Simulation summary

HSE06@PBE predicts that orthorhombic MgSiSb₂ [Pna2₁, no. 33] has a computed bandgap energy of 1.23 eV.

PBEsol predicts that the Pb_Ta defect (site 2 of 2) in monoclinic ordered Ta₀.₆Nb₀.₄ [C2/m, no. 12] (on 1 of 15 sublattice sites) (remark: doubtful: it includes the strain energy of another functional's geometry) has a ΔE_sub of 0.90 eV.

LDA+SOC gives a 2D sheet of orthorhombic ordered WS₁.₅Te₀.₅ [Pmc2₁, no. 26] (1L) (remark: doubtful) an electron affinity of 3.68 eV.

PBEsol predicts that the (010) surface of Ta2AsP [Imm2] (6.8 Å film) (remark: doubtful) has a N(E) within ~0.2 eV of EF of 0.480 states/eV per atom.

PBEsol gives a (0001) slab of hcp palladium (6.8 Å thick) an E_vac − EF of 5.46 eV. In the lab, Pd (Fm-3m) shows a work function of 5 eV (polycrystal, outgassed and annealed at high temperature in high vacuum).

MACE-MPA-0 (machine-learned potential) predicts that trigonal Co₂Cu [P-3m1, no. 164] has a formation energy per atom of 0.07 eV/atom.

PBE predicts that δ-tungsten mononitride [P-6m2, no. 187] (remark: doubtful: it includes the strain energy of another functional's geometry) has a formation energy per atom of -0.10 eV/atom. Measurements on it find a formation enthalpy of -24.5 kJ/mol, or -0.127 eV/atom (δ, WC-type, 298 K).

RPBE+D3 predicts that Zn substituting for Al (site 2 of 3) in Al3GaO6 [R3] (1 in 12) (remark: doubtful: it includes the strain energy of another functional's geometry) has a ΔE_sub of 5.62 eV.

PBE predicts that the Hf_Nb defect in hexagonal NbMoN₂ [P6₃/mmc, no. 194] (on 1 of 8 sublattice sites) has a lattice parameter a of 2.894 Å, a lattice parameter c of 11.60 Å, a ⟨d⟩ from the doped site to its 6 NNs of 2.284 Å and a lattice volume change on a per-atom basis of 0.528 %.

PBEsol gives a (11-20) slab of hexagonal InAu₂Bi [P-6m2, no. 187] (8.8 Å thick) an E_vac − EF of 4.31 eV.

PBEsol predicts that the Fe_Ru defect (next to 4 Ni, 6 Ru and 4 Ti) in tetragonal Ti₄Ru₅Ni [P4/mmm, no. 123] (10% Fe doping) has a lattice parameter a of 3.046 Å, a lattice parameter c of 14.71 Å, a ⟨d⟩ from the doped site to its 14 NNs of 2.730 Å and a lattice volume change on a per-atom basis of -0.667 %.

vdW-DF predicts that a (100) slab of D022 vanadium trialuminide [I4/mmm, no. 139] (9.4 Å thick) has an E_vac − EF of 4.17 eV.

PBEsol predicts that rhombohedral Li₂TaNbO₆ [R3, no. 146] (remark: doubtful: it includes the strain energy of another functional's geometry) has an E_mix (ref. LiNbO₃ and LiTaO₃, both R3c) of 2.487 meV per atom.

PBEsol predicts that a 2D sheet of SnPtSe₃S has an ionization potential (IP) of 5.44 eV.

PBE gives the Sb_Cr defect in a sheet of CrMn₂O₆ (on 1 of 4 sublattice sites) a total spin moment per cell of 31 μ_B and a largest local magnetic moment (spin contribution) of 2.848 μ_B.

PET-OMAD-S (machine-learned potential) gives orthorhombic Li₄Ca₄SbPAs₂ [Fmm2, no. 42] a bulk elastic modulus of 41 GPa.